DFT results

Crystal	Symmetry	Functional	Result
hexagonal AlMnBa₂N₃	No. 186	r²SCAN	largest local moment 2.15 μ_B; magnetisation μ_0M 0.24 T; Fermi-level spin polarization magnitude 50 %; ferromagnetic stabilization energy relative to the lowest competing magnetic order 41 meV per magnetic atom
monoclinic Ga₂Nb₃LaB₄	No. 13	r²SCAN	ρ 6.74 g/cc; formation energy ΔE_cp relative to the most competing phases 38 meV atom⁻¹; crystal binding energy relative to isolated atoms 6.16 eV per atom; density of states at the Fermi energy 0.34 per eV per atom
rhombohedral ZrScMgYO₆	No. 146	r²SCAN	volume per atom 12.3 Å^3/atom
triclinic Al₂BiSe₅	No. 1	r2SCAN+rVV10	ρ 4.95 g/cc; formation energy ΔE_cp relative to the most competing phases 60 meV atom⁻¹; crystal binding energy relative to isolated atoms 3.64 eV per atom